DFT results

compound & case & functional & remark & log10 of the uptake rate on Cu(111) over that on SiOCH (250 °C) & log10 of the uptake rate on Cu(111) over that on SiOCH (350 °C) \\
\hline
Cu(111) (bare) versus SiOCH, represented by methylated amorphous SiO$_2$ with 2.8 Si–CH$_3$ and 1.4 OH per nm² & initial uptake of bis(ethylcyclopentadienyl)ruthenium with no inhibitor, precursor partial pressure 10 Pa & transition-state theory on r2SCAN+rVV10 (no better than guessing on published processes) & this method missed its lab check on sticking probabilities; first steps on ideal surfaces, not a film's selectivity; one patch of a glass that a learned potential made; the slab may have a lower form; this approach missed its lab check on selectivity; uptake on Cu(111) may be too high; uptake on SiOCH may be too high & 15.8 & 12.6 \\